Calculated properties

With ωB97M-V//ωB97X-D3(BJ), we obtain for the gas-phase dissociative ionization e⁻ + W(CO)4(CNMe) → W(CO)3(CNMe) + CO⁺ + 2 e⁻ (CNMe: methyl isocyanide) (remark: not checked against measurements) an Eth (thermochemical, 0 K) of 16.04 eV. With B2GP-PLYP-D3(BJ)//ωB97X-D3(BJ), we obtain for the gas-phase ion-pair formation e⁻ + ZrCpH3 → ZrH3⁺ + Cp⁻ + e⁻ (remark: not checked against measurements) an Eth (thermochemical, 0 K) of 10.46 eV. With ωB97M-V//ωB97X-D3(BJ), we obtain for the gas-phase ion-pair formation e⁻ + Ru(CO)3(NMe3) → Ru(CO)3⁻ + NMe3⁺ + e⁻ (remark: not checked against measurements) an Eth (thermochemical, 0 K) of 7.66 eV. Calculations on the gas-phase DEA channel SiF2(OSiH3) + e⁻ → SiF2⁻ + SiH3O with CCSD(T)//ωB97X-D3(BJ) (remark: not checked against measurements) yield an Eth (thermochemical, 0 K) of 3.43 eV. Calculations on the gas-phase dissociative electron attachment e⁻ + Et2S2 → CH3CH2SSCH2CH2 + H⁻ (parent molecule: diethyl disulfide) with B2GP-PLYP-D3(BJ)//ωB97X-D3(BJ) (remark: not checked against measurements) yield an Eth (thermochemical, 0 K) of 3.66 eV. Calculations on the dissociative attachment process e + FeF(CO) → F⁻ + Fe(CO) in the gas phase with B2GP-PLYP-D3(BJ)//ωB97X-D3(BJ) (remark: not checked against measurements; spin-contaminated; a ground state's spin is unsure) yield an Eth (thermochemical, 0 K) of 2.40 eV. Calculations on the gas-phase dissociative ionization e⁻ + Ge(allyl)Cl3 → Ge(allyl)Cl2 + Cl⁺ + 2 e⁻ with ωB97M-V//ωB97X-D3(BJ) (remark: not checked against measurements) yield an Eth (thermochemical, 0 K) of 16.95 eV. Calculations on the gas-phase dissociative ionization e⁻ + AlMe(Me-amd) → AlMe⁺ + Me-amd + 2 e⁻ (Me-amd: N,N'-dimethylacetamidinato) with PBE0-D3(BJ)//ωB97X-D3(BJ) (remark: not checked against measurements) yield an Eth (thermochemical, 0 K) of 11.07 eV. Calculations on the dissociative attachment process e + SiOF → O⁻ + SiF in the gas phase with PBE0-D3(BJ)//ωB97X-D3(BJ) (remark: not checked against measurements) yield an Eth (thermochemical, 0 K) of 4.18 eV. With B2GP-PLYP-D3(BJ)//ωB97X-D3(BJ), we obtain for the gas-phase dissociative electron attachment e⁻ + Sn(iPr)(NMe2)2 → Sn(iPr)(NMe2) + NMe2⁻ (remark: not checked against measurements) an Eth (thermochemical, 0 K) of 0.63 eV. With ωB97M-V//ωB97X-D3(BJ), we obtain for I atom elimination from MnI(CO)2 upon gas-phase electron capture to leave the Mn(CO)2⁻ anion (remark: not checked against measurements; a ground state's spin is unsure; spin-contaminated) an Eth (thermochemical, 0 K) of 2.53 eV. Calculations on the gas-phase dissociative ionization e⁻ + AlMe(NHtBu) → Al(NHtBu) + CH3⁺ + 2 e⁻ with ωB97M-V//ωB97X-D3(BJ) (remark: not checked against measurements) yield an Eth (thermochemical, 0 K) of 11.28 eV. Calculations on dissociative ionization of gaseous CaH2 into CaH + H⁺ + 2 e⁻ by electron impact with ωB97M-V//ωB97X-D3(BJ) (remark: not checked against measurements) yield an Eth (thermochemical, 0 K) of 16.13 eV. Calculations on the reaction MnCl(CO)2(g) + e⁻ → Mn(CO)2⁺(g) + Cl⁻(g) + e⁻ with PBE0-D3(BJ)//ωB97X-D3(BJ) (remark: not checked against measurements) yield an Eth (thermochemical, 0 K) of 7.25 eV. With CCSD(T)//ωB97X-D3(BJ), we obtain for F atom elimination from SiF2(SH) upon gas-phase electron capture to leave the SiF(SH)⁻ anion (remark: not checked against measurements) an Eth (thermochemical, 0 K) of 4.04 eV. With CCSD(T)//ωB97X-D3(BJ), we obtain for the gas-phase DEA channel CHF2OCH3 + e⁻ → CH3OCHF⁻ (rearranged) + F (parent molecule: difluoromethyl methyl ether) (remark: not checked against measurements) an Eth (thermochemical, 0 K) of 2.31 eV. With CCSD(T)//ωB97X-D3(BJ), we obtain for dissociative ionization of gas-phase TaFCl3 by electron impact to give TaFCl2⁺ + Cl + 2e⁻ (remark: not checked against measurements) an Eth (thermochemical, 0 K) of 11.96 eV. Calculations on the reaction ScCl2Br(g) + e⁻ → ScCl2⁺(g) + Br⁻(g) + e⁻ with CCSD(T)//ωB97X-D3(BJ) (remark: not checked against measurements) yield an Eth (thermochemical, 0 K) of 8.43 eV. With B2GP-PLYP-D3(BJ)//ωB97X-D3(BJ), we obtain for Cl atom elimination from AlCl2Br upon gas-phase electron capture to leave the AlClBr⁻ anion (remark: not checked against measurements) an Eth (thermochemical, 0 K) of 2.52 eV. Calculations on the dipolar dissociation (DD) channel e⁻ + Hf(SiH3)Cl3 → [SiH3]⁻ + [HfCl3]⁺ + e⁻ (gas phase) with CCSD(T)//ωB97X-D3(BJ) (remark: not checked against measurements) yield an Eth (thermochemical, 0 K) of 9.07 eV. Calculations on the gas-phase dissociative electron attachment e⁻ + Si(iPr)Cl2 → Si(iPr)Cl⁻ + Cl with B2GP-PLYP-D3(BJ)//ωB97X-D3(BJ) (remark: not checked against measurements) yield an Eth (thermochemical, 0 K) of 2.50 eV. With B2GP-PLYP-D3(BJ)//ωB97X-D3(BJ), we obtain for the dissociative attachment process e + TeOCl2 → O⁻ + TeCl2 in the gas phase (remark: not checked against measurements) an Eth (thermochemical, 0 K) of 2.32 eV. With r²SCAN-D4//ωB97X-D3(BJ), we obtain for the gas-phase dissociative electron attachment e⁻ + GeBr2I2 → GeBrI2⁻ + Br (remark: not checked against measurements) an Eth (thermochemical, 0 K) of -0.77 eV. Calculations on the gas-phase dissociative ionization e⁻ + ZrCl3(StBu) → ZrCl2(StBu)⁺ + Cl + 2 e⁻ with B2GP-PLYP-D3(BJ)//ωB97X-D3(BJ) (remark: not checked against measurements) yield an Eth (thermochemical, 0 K) of 11.56 eV. Calculations on the gas-phase dissociative ionization e⁻ + YCl2(OEt) → YCl(OEt)⁺ + Cl + 2 e⁻ with PBE0-D3(BJ)//ωB97X-D3(BJ) (remark: not checked against measurements) yield an Eth (thermochemical, 0 K) of 11.12 eV. Calculations on dissociative ionization of gaseous TiOI into TiO + I⁺ + 2 e⁻ by electron impact with PBE0-D3(BJ)//ωB97X-D3(BJ) (remark: not checked against measurements; includes a large, rough spin-orbit shift) yield an Eth (thermochemical, 0 K) of 13.60 eV. With B2GP-PLYP-D3(BJ)//ωB97X-D3(BJ), we obtain for the gas-phase dissociative electron attachment e⁻ + Ir(MeCp)(CO) → Ir(CO) + MeCp⁻ (remark: not checked against measurements; a ground state's spin is unsure) an Eth (thermochemical, 0 K) of 1.62 eV. Calculations on the gas-phase dissociative electron attachment e⁻ + N2H2 → NH⁻ + NH (parent molecule: diazene) with r²SCAN-D4//ωB97X-D3(BJ) (remark: not checked against measurements) yield an Eth (thermochemical, 0 K) of 4.61 eV. With r²SCAN-D4//ωB97X-D3(BJ), we obtain for the gas-phase dissociative ionization e⁻ + SnMe3(NEt2) → SnMe3⁺ + NEt2 + 2 e⁻ (remark: not checked against measurements) an Eth (thermochemical, 0 K) of 8.79 eV. With CCSD(T)//ωB97X-D3(BJ), we obtain for the gas-phase dissociative ionization e⁻ + InMe2(NH2) → InMe2⁺ + NH2 + 2 e⁻ (remark: not checked against measurements) an Eth (thermochemical, 0 K) of 9.17 eV. With ωB97M-V//ωB97X-D3(BJ), we obtain for the gas-phase dissociative electron attachment e⁻ + BH3(NHMe2) → BH2(NHMe2) + H⁻ (remark: not checked against measurements) an Eth (thermochemical, 0 K) of 3.61 eV. Calculations on the gas-phase dissociative electron attachment e⁻ + SiMe(OH)3 → SiMe(OH)2 + OH⁻ with PBE0-D3(BJ)//ωB97X-D3(BJ) (remark: not checked against measurements) yield an Eth (thermochemical, 0 K) of 3.99 eV.